Calculated properties

At the r2SCAN+rVV10 level, Na2Sr3ThS6 (C2/m) shows a formation enthalpy of -2.19 eV per atom.
At the r2SCAN+rVV10 level, Zr5P2Se4 (R-3m, rhombohedral) shows a formation enthalpy of -1.56 eV per atom.
According to r2SCAN+rVV10, (H3O)UVO6 (P21/c, monoclinic) has a formation enthalpy of -2.20 eV per atom.
At the r2SCAN meta-GGA level, CoPt9Cu2 (P4/mmm, tetragonal) shows a formation enthalpy of -0.14 eV per atom.
According to r2SCAN meta-GGA, Rb3Y2ScO6 (C2/m, monoclinic) has a formation enthalpy of -2.94 eV per atom.
According to r2SCAN+U, GdNiB5O10 (P21/c, monoclinic) has a formation enthalpy of -2.74 eV per atom.
According to r2SCAN+rVV10, ZnSb2 (P43212, tetragonal) has a formation enthalpy of -0.05 eV per atom.
At the r2SCAN+rVV10 level, Sr11P10 (Immm, orthorhombic) shows a formation enthalpy of -1.25 eV per atom.